Simulation summary

Task: estimate the GGA-PBEsol result for trigonal Co$_{2}$RuSi$_{6}$ [P$\bar{3}$m1] (+2% biaxial strain in the (11-20) plane).
Answer: density of states within about 0.2 eV of the Fermi level 0.389 states/eV per atom and mean in-plane stress, positive in tension 4.773 GPa

Q: What does GGA-PBE give for NiAs-type CuSn [P6$_{3}$/mmc] (at 3 GPa)?
A: The density of states within about 0.2 eV of the Fermi level is 0.335 states/eV per atom and the mean Fermi velocity is 11.52 10⁵ m/s.

Q: What does TPSS give for hexagonal close-packed La (+1.6% biaxial strain in the (0001) plane)?
A: The density of states within about 0.2 eV of the Fermi level is 2.005 states/eV per atom and the mean Fermi velocity is 3.376 10⁵ m/s.

Q: What does rSCAN give for orthorhombic Se [Pmc2$_{1}$] (at 4 GPa)?
A: The density of states within about 0.2 eV of the Fermi level is 0.405 states/eV per atom.

Task: estimate the GGA-PBE result for a freestanding sheet of MoTe$_{2}$ (+3% biaxial strain in its plane) (remark: doubtful).
Answer: density of states within about 0.2 eV of the Fermi level 0.247 states/eV per atom

Task: estimate the PBE+SOC result for a freestanding sheet of ReMoS$_{4}$.
Answer: density of states within about 0.2 eV of the Fermi level 0.549 states/eV per atom

Task: estimate the DFT-LDA result for orthorhombic HfSi [Cmmm].
Answer: density of states within about 0.2 eV of the Fermi level 0.473 states/eV per atom

Q: What does PBE+rVV10L give for β-V$_{2}$H [C2/m] (+3% biaxial strain in the (001) plane, other dimensions held)?
A: The density of states within about 0.2 eV of the Fermi level is 0.725 states/eV per atom and the mean Fermi velocity is 3.349 10⁵ m/s.

Task: estimate the r2SCAN meta-GGA result for tetragonal Nb$_{2}$Hf$_{2}$CN$_{3}$ [I4/mmm] (at 10 GPa).
Answer: density of states within about 0.2 eV of the Fermi level 0.344 states/eV per atom

Q: What does GGA-PBE give for rhombohedral Ga$_{3}$InNSb$_{3}$ [R3m]?
A: The density of states within about 0.2 eV of the Fermi level is 0.425 states/eV per atom.

Q: What does GGA-PBEsol give for hexagonal CrTaN$_{2}$ [P$\bar{6}$m2] (remark: not the ground state)?
A: The density of states within about 0.2 eV of the Fermi level is 0.607 states/eV per atom, the mean Fermi velocity is 1.921 10⁵ m/s, the spin polarisation near the Fermi level is 80.48 % and the largest spin moment on one atom is 0.947 μB.

Task: estimate the r2SCAN meta-GGA result for tetragonal Nb$_{2}$Ta$_{2}$CN$_{3}$ [I4/mmm] (+1.5% biaxial strain in the (001) plane).
Answer: density of states within about 0.2 eV of the Fermi level 0.460 states/eV per atom, energy relative to the unstrained cell 11.27 meV/atom and mean in-plane stress, positive in tension 10.71 GPa

Q: What does rSCAN give for hexagonal MoAs [P6$_{3}$/mmc]?
A: The density of states within about 0.2 eV of the Fermi level is 0.464 states/eV per atom and the mean Fermi velocity is 5.511 10⁵ m/s.

Task: estimate the DFT-LDA result for trigonal WSnSeTe$_{3}$ [P3m1].
Answer: density of states within about 0.2 eV of the Fermi level 0.373 states/eV per atom

Task: estimate the GGA-PBEsol result for cubic PbCdCs$_{2}$H$_{6}$ [Fm$\bar{3}$m].
Answer: density of states within about 0.2 eV of the Fermi level 0.107 states/eV per atom, shear modulus (Hill average) 20.80 GPa, Young's modulus (Hill average) 51.35 GPa, elastic constant C11 56.49 GPa, elastic constant C12 20.13 GPa and elastic constant C44 22.75 GPa

Task: estimate the MS2 result for tetragonal Ni$_{2}$LuSi$_{2}$ [I4/mmm].
Answer: density of states within about 0.2 eV of the Fermi level 0.613 states/eV per atom